DFT results

am-HfO2 with a surface OH concentration of 6.7 per nm², surface Hf atom (bonded to 6 O, and to O of the adsorbate; 3.0 Å below the adsorbate-free surface's top heavy atom) beside intact adsorbed SO2, at a coverage of 0.84/nm²
functional: r²SCAN on r²SCAN+rVV10 geometries
remark: one small patch, and a learned potential made the glass
net Bader charge of the hafnium atom in the ground state: 2.64 e
final-state Bader charge of Hf, including the core-hole charge: 2.77 e